DFT results

Crystal & Symmetry & Case & Theory & Remark & Result \\
\hline
Si–N bond scission by water in the aqueous phase for silicon oxynitride modeled as the Si(OSiH$_3$)$_2$(NH$_2$)-NHSiH$_3$ cluster & - & microsolvated by 3 additional waters, in pure water, associative channel & LC-ωPBE-D3(BJ)/SMD//B3LYP-D4 & this method missed its lab check & Gibbs free energy of the reactant complex relative to the separated reactants at 25 °C 17.3 kJ/mol; Gibbs free energy of the first transition state (Si-O bond formation and 3 H transfers) relative to the separated reactants at 25 °C 82.6 kJ/mol; Gibbs free energy at 25 °C of adduct intermediate Int1 referenced to the infinitely separated reactants -5.6 kJ/mol; Gibbs free energy change from the isolated reactants to the second transition state (involving 2 H transfers) at 25 °C 40.8 kJ/mol; Gibbs free energy of the second intermediate (adduct) relative to the separated reactants at 25 °C 11.4 kJ/mol; product-complex free energy at 25 °C, referenced to the free reactants -30.6 kJ/mol \\
silanol-terminated SiO$_2$ (α-cristobalite, (101) face) with 4.9 single ≡Si–OH sites per nm² & - & C atom (in C7H10HfN; bonded to 3 H and N) of the adsorbed product of the step O-Hf(C5H5)(NMe2)2* → O-Hf(C5H5)(NMeCH2)* + HNMe2 (earlier: HfCp(NMe2)3 binds at O-H and loses NMe2 as HNMe2), surface concentration Γ = 0.61 nm⁻² & r2SCAN ΔSCF on r2SCAN+rVV10 geometries & not checked against measurements; the product may have lower forms & carbon 1s binding energy relative to that of C bonded to 3 H and one N in cyclopentadienyl tris(dimethylamino)hafnium vapour -0.35 eV; initial-state component of the C 1s chemical shift with respect to C with one N and 3 H neighbours in cyclopentadienyl tris(dimethylamino)hafnium vapour 0.19 eV; C 1s XPS shift, final-state part (ref. C bonded to 3 H and 1 N in HfCp(NMe2)3 gas) -0.54 eV \\
bare Ru(0001) & - & reaction Ru(EtCp)(NC4H4) → Ru(EtCp)* + NC4H4* (Ru(EtCp)(NC4H4) = (ethylcyclopentadienyl)(pyrrolyl)ruthenium) at a full inhibitor layer of acetic acid (bound by AcOH → C2H3O2* + ½ H2; 7.6 per nm²), less one molecule per cell,, 1.57 nm² cell, gas at 10 Pa & transition-state theory on rev-vdW-DF2//r2SCAN+rVV10 & not checked against measurements; a surface atom is drawn up, over an unknown barrier; an inhibitor lifts off the surface, over an unknown barrier; from a constrained structure, not a true saddle; includes a rearrangement of the surface; the inhibitors move aside, over an unknown barrier; with estimated vibrations & log10[k(250 °C)/s⁻¹] for the adsorbed precursor state reacting -56.1 \\
elementary step CHNH* + * → CH* + NH* on Si-terminated TiSi$_2$(111) in the C54 phase & - & - & RPBE//rev-vdW-DF2 & the surface itself rearranges & transition-state energy relative to the adsorbed reactant 1.14 eV \\
h-BN & P6$_3$/mmc & H-vacancy pair (H$_{i}$–V$_{N}$), at the measured lattice, charge -1, spin 1/2, about Cs symmetry, nucleus: B with 1 H at 1.17 Å and 2 N at 1.43 Å, 2.64 Å from the atom with the most spin & HSE06 hybrid DFT & in a test radical the isotropic part was over 25% off the all-electron value & smallest-magnitude principal value of the ¹¹B hyperfine tensor 22.5 MHz; intermediate-magnitude principal value of A(¹¹B) 23.0 MHz; largest-magnitude principal value of the ¹¹B hyperfine tensor 30.5 MHz; core spin-polarisation contribution to the ¹¹B Fermi contact term -2.13 MHz \\
single N-for-O substitution in an amorphous oxide with cation composition In:Ga:Zn = 1:3:2 & - & replacing O that had bonds to Ga (1.79 Å), Zn (1.94 and 2.10 Å) and In (2.41 Å), n-type limit (E$_F$ at CBM), ½N$_2$ and ½O$_2$ reservoirs & r2SCAN meta-GGA & a learned potential made the glass; not checked against measurements, and a related check on crystals missed; one site in one model & formation energy at charge -1 4.08 eV \\
ZrPbO$_3$ & Pbam & Ag incorporated on the Pb sublattice (Ag$_{Pb}$), 4h site, 8 O nearest neighbors, mean bond length 2.73 Å, growth limit giving the lowest formation energy, Δμ(Ag) = 0 eV and Δμ(Pb) = -1.39 eV vs. the elemental phases & r2SCAN with HSE06 band edges & not checked against measurements & E$_{form}$ at the VBM (q = +1) 1.11 eV; E$_{form}$ at the VBM (q = 0) 1.88 eV; E$_{form}$ at the VBM (q = -1) 2.39 eV; E$_{form}$ at the VBM (q = -2) 6.26 eV; E$_{form}$ at the VBM (q = -3) 9.55 eV; formation energy (E$_F$ = E$_g$/2) 0.46 eV \\
neutral Si–O bond hydrolysis in Si(OH)$_3$–OSi(OH)$_3$ (SiO$_2$ cluster model) in water & - & 1 further explicit water, in pure water, associative path & ωB97M-V/C-PCM//B3LYP-D4 & this method missed its lab check & activation free energy at 25 °C (largest rise from the reactants or any earlier minimum) 110.7 kJ/mol; log10 k (Eyring, per bond, k in s⁻¹, 25 °C, pure water) -6.6 \\
gaseous GaH3(NHMe2) & - & name: (dimethylamine)trihydridogallium & ωB97M-V//ωB97X-D3(BJ) & not checked against measurements; the ion is at best metastable; a dipole-bound anion wouldn't show in this basis & adiabatic EA (anion relaxes to weakly associated fragments) -0.48 eV \\
amorphous InGaO_x (In/Ga = 3/1) & - & In atom (bonded to 6 O; 3.95 Å from the defect) at an O vacancy holding one H (charge -1; as H on metal; the missing O was bonded to 1 In and 2 Ga; nearest metals Ga at 1.8 Å, In at 2.0 Å, Ga at 2.7 Å, Ga at 3.0 Å and Ga at 3.5 Å) & LAK on r2SCAN geometries & such values missed their lab check, which had only other elements; a learned potential made the glass; it may ionize in a larger cell; metals trap two of the electrons, and in HSE06 such forms are almost never as stable as charge +1 & C_Q (e²qQ/h) of ¹¹⁵In -193 MHz \\
amorphous InGaZnO$_4$ & - & H atom (neighbours Zn at 1.70 Å (which has 3 O), Zn at 1.99 Å (3 O), In at 2.07 Å (5 O); nearest O at 2.62 and 2.73 Å) at an O vacancy holding one H (charge +1; as H on metal; the missing O was bonded to 1 In and 3 Zn; nearest metals Zn at 1.8 Å, Zn at 2.0 Å, In at 2.2 Å, Zn at 2.6 Å and Ga at 3.3 Å) & LAK on r2SCAN geometries & such values missed their lab check, which had only other elements; a learned potential made the glass & ²H C_Q -0.038 MHz; EFG asymmetry parameter η 0.62 \\
bare Ru(0001) versus amorphous HfO2 with 6.7 OH per nm² & - & initial uptake of (cyclopentadienyl)tris(dimethylamido)hafnium after the inhibitor 3-hexyne (100 Pa; a full layer wherever it stays), precursor at 10 Pa & transition-state theory on optB88-vdW//r2SCAN+rVV10 (no better than guessing on published processes) & r2SCAN+rVV10 missed its lab check on sticking probabilities; first steps on ideal surfaces, not a film's selectivity; one patch of a glass that a learned potential made; this approach missed its lab check on selectivity; uptake on Ru(0001) is rough & log10 of the uptake rate ratio of Ru(0001) to HfO$_2$ at 150 °C -21.7; log10 of the uptake rate ratio of Ru(0001) to HfO$_2$ at 250 °C -19.6; log10 of the uptake rate ratio of Ru(0001) to HfO$_2$ at 350 °C -18.2 \\
isolated neutral Ca–Pt diatomic system & - & lowest-energy state found, zero impact parameter, as a function of c.m. collision energy & scalar-relativistic LDA & not checked against measurements; lacks spin-orbit coupling, which matters here & turning-point distance for a collision energy of 1 eV 1.646 angstrom; turning-point distance for a collision energy of 3 eV 1.594 angstrom; turning-point distance for a collision energy of 10 eV 1.475 angstrom; turning-point distance for a collision energy of 30 eV 1.304 angstrom; turning-point distance for a collision energy of 100 eV 1.069 angstrom \\
amorphous In-Zn oxide (In:Zn = 1:3) & - & Zn atom (bonded to 5 O; 3.27 Å from the defect) at an O vacancy (charge 0; the missing O was bonded to 2 In and 2 Zn; nearest metals In at 1.7 Å, Zn at 2.3 Å, In at 2.5 Å, Zn at 2.6 Å and Zn at 3.1 Å) & HSE06 on r2SCAN geometries & such values missed their lab check; a learned potential made the glass; it may ionize in a larger cell; includes a lasting rearrangement of the glass & ⁶⁷Zn NQCC (C_Q) 23.9 MHz \\
acac loss from adsorbed SiClOC(CH$_3$)(CHC(CH$_3$)(O)), giving acac* + SiCl*, on Ni/Si-terminated NiSi(111) & - & acac: acetylacetonate & harmonic transition-state theory on r2SCAN+rVV10//rev-vdW-DF2 & the same calculation in rev-vdW-DF2 missed its lab check on barriers; the barrier may be too low, as DFT didn't follow the whole path & log10 of the forward rate constant in s⁻¹ at 200 °C 6.6; log10 of the forward rate constant in s⁻¹ at 300 °C 7.9; log10 of the forward rate constant in s⁻¹ at 400 °C 8.9; log10 k$_b$ (s⁻¹ per site, unit coverages) at 300 °C 1.4 \\
interstitial Cu in amorphous As$_2$Se$_3$ & - & q = 0 e, averaged over the simulation cells & r2SCAN meta-GGA & a learned potential made the glass; the guest binds to a flaw of the glass in some cells & Bader charge of Cu in the initial-state minimum before the hop 0.45 e; total magnetic moment in the initial state of migration 1 μ_B; distance between Cu and the closest neighboring atom in the initial configuration for migration 2.38 angstrom; strain energy of the glass in the initial state of migration 1.09 eV \\
gas-phase dissociative ionization e⁻ + TMCTS → C3H13O4Si4 (SMILES C[SiH]1O[SiH]O[SiH](C)O[SiH](C)O1) + CH3⁺ + 2 e⁻ & - & parent molecule: 2,4,6,8-tetramethylcyclotetrasiloxane & B2GP-PLYP-D3(BJ)//ωB97X-D3(BJ) & not checked against measurements & thermochemical threshold at 0 K 13.74 eV \\
reaction Ru(Me-amd)(CO)* → Ru(CO)* + Me-amd* on Al-terminated RuAl(100) & - & Me-amd: N,N'-dimethylacetamidinate & RPBE//rev-vdW-DF2 & this method puts whole depositions too far uphill & reaction energy for separately adsorbed reactants and products -0.52 eV \\
TiF$_2$(a) → TiF(a) + F(a) on the Al-terminated (110) face of Al$_3$Ti & - & - & rev-vdW-DF2 & this method puts whole depositions too far uphill & reaction energy for separately adsorbed reactants and products 0.70 eV \\
reaction PbF$_2$(g) + e⁻ → PbF(g) + F⁻(g) & - & - & r2SCAN-D4//ωB97X-D3(BJ) & not checked against measurements & thermochemical threshold at 0 K 1.20 eV \\
amorphous organosilicate dielectric (SiCOH) averaging 0.33 methyl groups per silicon atom (simulated as Si$_{30}$C$_{10}$O$_{55}$H$_{30}$) & - & reaction Si-O + H2 → Si-H + H-O of one molecule with one Si-O bond, representative scissile bond of 1.61 Å, attacked Si center 4-fold coordinated by O, departing O 2-fold by Si with a bond angle of 142° & PBE0-D3(BJ) on r2SCAN+rVV10 geometries & the same calculation in r2SCAN+rVV10 missed its lab check on reaction energies; the glass is a bond-switching model & Δ$_r$E relative to the infinitely separated molecule and glass, negative if exoergic 1.24 eV \\
bare α-Al2O3(0001) & - & F atom (bonded to B, and to Al of the surface) of intact adsorbed BF3, coverage 0.73 per nm² & r2SCAN on r2SCAN+rVV10 geometries & partly dissociated, with a bond stretched by over 18% & ground-state q$_{Bader}$(F) -0.85 e; Bader charge of F with the core hole (hole charge included) -0.03 e; adsorbate Bader electron gain in the core-hole state (overstates charge transfer) 0.14 \\
Σ7 (321)[-111] symmetric tilt grain boundary in fcc Au & - & - & r2SCAN meta-GGA & - & radius of the largest interstitial hole, to the nearest nucleus 2.30 angstrom \\
gaseous AsI3 & - & from the crystal with space group R-3, 2 formula units per primitive cell & rev-vdW-DF2 & the crystal's bond lengths may be wrong, to judge by measurements & net dipole moment 0.75 D; harmonic frequency of the softest vibrational mode 60 cm^-1; d$_{avg}$(As–I) 2.589 angstrom \\